DFT results

With DFT (r2SCAN), we obtain for Ti(AsO4)F (C2/c, #15) a nearest neighbours (As–O) of 1.67 Å, a nearest neighbours (Ti–O) of 1.90 Å and a nearest neighbours (Ti–F) of 1.96 Å.

With DFT (r2SCAN), we obtain for magnesium titanium iridium silicide (Mg2TiIr5Si2) (P4/mbm, #127) an electrons per atom (filled shells, Ti 3d) of 2.8, a band centre from the Fermi level (filled shells, Ti 3d) of -2.81 eV, an electrons per atom (filled shells, Ir 5d) of 8.2, a band centre from the Fermi level (filled shells, Ir 5d) of -3.23 eV, an electrons per atom (filled shells, Si 3p) of 2.9 and a band centre from the Fermi level (filled shells, Si 3p) of -5.43 eV.

Calculations on Rb(O2)2 (Cmce, #64) with DFT (r2SCAN) yield a permittivity at 633 nm (ε1) of 1.4 and a permittivity at 633 nm (ε2) of 0.01.

Calculations on scandium rhodium selenide (Sc7Rh2Se2) (Imm2, #44) with DFT (r2SCAN) yield a shear modulus of 40.6 GPa, a Young's modulus of 106 GPa, a Poisson ratio of 0.30, a density of 5.06 g/cm³, a hydrostatic bulk modulus of 88.4 GPa and a universal anisotropy index of 0.24.